cubic Ag3CrSe4 (P-43m), substitutional Cd on the Ag site (CdAg), with 8.33% cadmium by vdW-DF -> average DOS within approximately ±0.4 eV of the Fermi level 0.488 states/eV per atom, degree of spin polarisation around E_F 45.03 %, total spin magnetic moment of the cell 5.399 μB, largest local spin magnetic moment μ_spin 2.071 μB
orthorhombic KCNS, (010) face, 13.1 Å thin film by vdW-DF-C09 -> calculated minimum vertical band gap 4.169 eV
L12 Cu3Au (Pm-3m), substitutional Y on the Au site (YAu), 1 in every 8 substituted by r²SCAN+SOC (remark: doubtful: it includes the strain energy of another functional's geometry) -> energy of substitution 0.45 eV
rhombohedral ScNaS2 (R-3m), (11-20) face, 7.4 Å thin film by LDA -> calculated band-gap energy 1.99 eV
L12 TiIr3 (Pm-3m), In substituting for Ir, 1 in 24 by r²SCAN+rVV10 -> average DOS within approximately ±0.4 eV of the Fermi level 0.639 states/eV per atom
orthorhombic NiMg3O4 (Cmmm) by vdW-DF-cx+U+SOC -> total magnetic moment per atom 0.25 μ_B/atom
Ta3Mo (P21/m), (010) surface, 9.2 Å film by HSE06 (remark: doubtful: it includes the strain energy of another functional's geometry) -> surface energy γ 2.75 J/m²
tetragonal PdPtCa2 (P4/mmm), substitutional Zn on the Pd site (ZnPd), 1 in every 8 substituted by OFR2 -> average DOS within approximately ±0.4 eV of the Fermi level 0.293 states/eV per atom
Cs2TcBr6 (Fm-3m), (110) surface, 11.1 Å film by r2SCAN -> surface energy γ 0.13 J/m²
rhombohedral Mn3Nb2Ge (R-3m) by r2SCAN (remark: doubtful) -> shear modulus (VRH average) 111.9 GPa, E_Hill 266.1 GPa, second-order elastic constant C11 293.6 GPa, second-order elastic constant C12 35.35 GPa, second-order elastic constant C13 72.78 GPa, second-order elastic constant C33 343.6 GPa
orthorhombic Mn2PAs (Pmn2_1), neutral P-on-Mn antisite defect (PMn) (site 2 of 2), periodic cell with 32 atoms by PBEsol -> average DOS within approximately ±0.4 eV of the Fermi level 0.641 states/eV per atom, degree of spin polarisation around E_F -30.27 %, total spin magnetic moment of the cell 17.83 μB, largest local spin magnetic moment μ_spin 1.971 μB
AgBi2S3F (P21/m), (010) surface, 5.9 Å film by r²SCAN+D4 (remark: doubtful: it includes the strain energy of another functional's geometry) -> surface energy γ 0.50 J/m²